Calculated properties

| Compound | Space group | Functional | Absorption of a small sphere in water (400 to 700 nm) [μm²/μm³] | Absorption of a small sphere in water (700 to 1350 nm) [μm²/μm³] |
|---|---|---|---|---|
| ZrTiGa | P63/mmc | r2SCAN meta-GGA | 14 | 4.7 |